1. Cd3TeSe2 (space group Cmc21): r²SCAN+rVV10 hydrogenic donor binding energy 13.6 meV, donor Bohr radius 53.2 angstrom, static dielectric constant for point-charge screening 9.9
2. cubic ZrO2 (space group Fm-3m): HSE06 calculated E_g 5.00 eV; vs measured: band gap 5.8 eV (cubic fluorite, indirect)
3. KAg2SbS4 (space group I-42m): DD-RSH-CAM with spin-orbit coupling calculated E_g 1.86 eV
4. HfNb2Tc (space group Immm): r2SCAN calculated density 10.85 g cm⁻³, energy relative to competing phases 5 meV per atom, cohesive energy 6.66 eV per atom, electronic DOS g(E_F) 0.65 per eV per atom